formula  symmetry  method  result  observed
Sr2CeO4  Pbam  HSE06  optical permittivity ε_opt 3.76; refractive index n 1.94; birefringence Δn 0.086; sub-gap reflectivity R 0.102; electronic part of the polarisability (αel) 13.1 Å³ per formula unit  -
trigonal K3Nb3O6(BO3)2  No. 157  HSE06  optical permittivity ε_opt 3.80; refractive index n 1.95; birefringence Δn 0.014; sub-gap reflectivity R 0.104; electronic part of the polarisability (αel) 30.6 Å³ per formula unit  -
monoclinic Zn3(AsO4)2·8H2O  No. 12  r²SCAN and r²SCAN+rVV10  optical permittivity ε_opt 2.81; ε_ionic 3.85; refractive index n 1.68; birefringence Δn 0.059; sub-gap reflectivity R 0.064; electronic part of the polarisability (αel) 27.2 Å³ per formula unit  refractive index 1.638 (koettigite, at 589 nm)
Mg2Al2Se5  P-3m1  HSE06  optical permittivity ε_opt 5.37; refractive index n 2.32; birefringence Δn 0.051; sub-gap reflectivity R 0.158; electronic part of the polarisability (αel) 29.5 Å³ per formula unit  -
triclinic Gd3Lu5O12  No. 1  r²SCAN and HSE06  optical permittivity ε_opt 3.68; ε_ionic 9.46; refractive index n 1.92; birefringence Δn 0.001; sub-gap reflectivity R 0.099; electronic part of the polarisability (αel) 32.8 Å³ per formula unit  -
orthorhombic vanadium dioxyfluoride (VO2F)  No. 62  HSE06  optical permittivity ε_opt 3.79; refractive index n 1.95; birefringence Δn 0.337; sub-gap reflectivity R 0.103; electronic part of the polarisability (αel) 5.41 Å³ per formula unit  -
trigonal BiInIrO6  No. 163  HSE06  optical permittivity ε_opt 10.5; refractive index n 3.24; birefringence Δn 0.112; sub-gap reflectivity R 0.279; electronic part of the polarisability (αel) 21.9 Å³ per formula unit  -
trigonal WMo3Te2Se6  No. 156  r²SCAN and r²SCAN+rVV10  optical permittivity ε_opt 13.7; ε_ionic 0.51; refractive index n 3.70; birefringence Δn 1.439; sub-gap reflectivity R 0.330; electronic part of the polarisability (αel) 50.5 Å³ per formula unit  -